DFT results

compound, system, method, remark, result
"thermal ALD of Al3Ti on Al-terminated Al3Ti(110) from TiCl4, then AlI3, then H2", "doses: 10 Pa for 2 s then 100 Pa for 10 s then 100 Pa for 10 s, with 5 s purges", a mean-field microkinetic model on RPBE//rev-vdW-DF2 (worse than guessing on published processes), "this model missed its lab check; no growth of Al3Ti; that may be false, as this functional puts deposition too far uphill", net Al growth per cycle (100 °C) -0.12 atoms/nm²; net Ti growth per cycle (100 °C) -0.039 atoms/nm²
thermal ALD of RuAl on Al-terminated RuAl(100) using RuF5 followed by AlH3(N(CH3)3), "doses: 10 Pa for 2 s then 100 Pa for 10 s, with 5 s purges", a mean-field microkinetic model on RPBE//rev-vdW-DF2 (worse than guessing on published processes), "this model missed its lab check; some by-products' volatility is assumed; saturation is unsure, as dense layers rebuild the surface; the cycles deposit an excess of the co-reactant's metal, off the film's composition; the amount may depend on the film's assumed reach; the co-reactant alone keeps depositing its own metal", net Al growth per cycle (300 °C) 940 atoms/nm²; net Ru growth per cycle (300 °C) 6.8 atoms/nm²; net Al growth per cycle (400 °C) 51000 atoms/nm²; net Ru growth per cycle (400 °C) 8.0 atoms/nm²
thermal ALD growth of Al3Sc (ScBr3 → Al(N(CH3)2)3 → H2) on Al3Sc(111) with mixed Al/Sc termination, "doses: 10 Pa for 2 s then 100 Pa for 10 s then 100 Pa for 10 s, with 5 s purges", a mean-field microkinetic model on r2SCAN+rVV10//rev-vdW-DF2 (worse than guessing on published processes), "this model missed its lab check; saturation is unsure, as dense layers rebuild the surface; no growth of Al3Sc, with solid AlN favoured; that may be false, as this functional puts deposition too far uphill; not yet steady", net Al growth per cycle (400 °C) 0.021 atoms/nm²; net Sc growth per cycle (400 °C) 0.0070 atoms/nm²
thermal ALD growth of CoAl (Co(CH2CHCH2)(CO)3 → Al(N(CH3)2)3 → H2) on CoAl(110) with mixed Al/Co termination, "doses: 10 Pa for 2 s then 100 Pa for 10 s then 100 Pa for 10 s, with 5 s purges", a mean-field microkinetic model on r2SCAN+rVV10//rev-vdW-DF2 (worse than guessing on published processes), "this model missed its lab check; growth from the precursor alone may be false; the model has no sink for the precursor's carbon, so any that stays limits growth; the slab's lower magnetic state isn't used; unlimited, CVD-like growth from an endless supply of gas, with solid C favoured", net Al growth per cycle (300 °C) 3.4 atoms/nm²; net Co growth per cycle (300 °C) 2.5 atoms/nm²
"Al-terminated TiAl(110) surface (γ phase) exposed in turn to Ti(CH3)Cl3, Al(CH3)3 and H2 during thermal ALD of TiAl", "doses: 10 Pa for 2 s then 100 Pa for 10 s then 100 Pa for 10 s, with 5 s purges", a mean-field microkinetic model on RPBE//rev-vdW-DF2 (worse than guessing on published processes), "this model missed its lab check; growth from the precursor alone may be false; the model has no sink for the precursor's carbon, so any that stays limits growth; saturation is unsure, as dense layers rebuild the surface; no growth of TiAl, with solid TiC favoured; that may be false, as this functional puts deposition too far uphill; the precursor alone deposits more if its residues can form a compound; not yet steady", net Al growth per cycle (200 °C) 0.034 atoms/nm²; net Ti growth per cycle (200 °C) 0.0082 atoms/nm²
"thermal ALD of RhAl on Al/Rh-terminated RhAl(110) from Rh(C2H4)2Cp, then Al(N(CH3)2)3, then H2", "doses: 10 Pa for 2 s then 100 Pa for 10 s then 100 Pa for 10 s, with 5 s purges", a mean-field microkinetic model on optB88-vdW//rev-vdW-DF2 (worse than guessing on published processes), "this model missed its lab check; the model has no sink for the precursor's carbon, so any that stays limits growth; self-limited growth, with solid AlN favoured", net Al growth per cycle (200 °C) 1.5 atoms/nm²; net Rh growth per cycle (200 °C) 1.5 atoms/nm²
"thermal ALD of NiAl on Al/Ni-terminated NiAl(110) from NiCp(NO), then Al(CH3CH(CH2)CH3)3", "doses: 10 Pa for 2 s then 100 Pa for 10 s, with 5 s purges", a mean-field microkinetic model on optB88-vdW//rev-vdW-DF2 (worse than guessing on published processes), "this model missed its lab check; the model has no sink for the precursor's carbon, so any that stays limits growth; no growth of NiAl, with solid Al2O3 favoured; that may be false, as this functional puts deposition too far uphill; the co-reactant alone keeps depositing its own metal; not yet steady", net Al growth per cycle (400 °C) 0.011 atoms/nm²; net Ni growth per cycle (400 °C) 0.0073 atoms/nm²
"thermal AB-cycle ALD of Al3Ta (A = Ta(CH3O)5, B = Al(CH3)3) on Al-terminated Al3Ta(110)", "doses: 10 Pa for 2 s then 100 Pa for 10 s, with 5 s purges", a mean-field microkinetic model on r2SCAN+rVV10//rev-vdW-DF2 (worse than guessing on published processes), "this model missed its lab check; the model has no sink for the precursor's carbon, so any that stays limits growth; saturation is unsure, as dense layers rebuild the surface; no growth of Al3Ta, with solid C favoured; that may be false, as this functional puts deposition too far uphill; the co-reactant alone keeps depositing its own metal; not yet steady", net Al growth per cycle (300 °C) 0.77 atoms/nm²; net Ta growth per cycle (300 °C) 0.00 atoms/nm²
"thermal ALD of IrAl on Al/Ir-terminated IrAl(110) from IrF6, then Al(N(CH3)2)3, then H2", "doses: 10 Pa for 2 s then 100 Pa for 10 s then 100 Pa for 10 s, with 5 s purges", a mean-field microkinetic model on optB88-vdW//rev-vdW-DF2 (worse than guessing on published processes), "this model missed its lab check; saturation is unsure, as dense layers rebuild the surface; self-limited growth, off the film's composition, with solid AlF3 favoured", net Al growth per cycle (300 °C) 0.00 atoms/nm²; net Ir growth per cycle (300 °C) 0.49 atoms/nm²
"thermal ALD of CuAl2 on Al-terminated θ-CuAl2(001) from [CuI]3, then Al(CH3)3", "doses: 10 Pa for 2 s then 100 Pa for 10 s, with 5 s purges", a mean-field microkinetic model on r2SCAN+rVV10//rev-vdW-DF2 (worse than guessing on published processes), "this model missed its lab check; growth from the precursor alone may be false; saturation is unsure, as dense layers rebuild the surface; no growth of CuAl2, with solid C favoured; that may be false, as this functional puts deposition too far uphill; not yet steady; a gap in growth may be false, as a full layer can jam in the model", net Al growth per cycle (200 °C) 0.050 atoms/nm²; net Cu growth per cycle (200 °C) 0.11 atoms/nm²